Calculated properties

m-hafnium oxide, vanadium replacing Hf, charge -1, spin 1, about C1 symmetry, nucleus: O with 3 Hf at 2.12 to 2.18 Å and 1 V at 2.30 Å, 2.3 Å from the atom with the most spin by DD-PBE0 on HSE06 geometries -> isotropic hyperfine interaction with the oxygen-17 nucleus 1.42 MHz, A$_{dip}$(¹⁷O) (A∥ = A$_{iso}$ + 2A_dip) 0.84 MHz, ¹⁷O nuclear quadrupole coupling e²Qq/h -0.48 MHz, ∫(ρ↑ − ρ↓) dV over the atom's Voronoi cell 0.000 electrons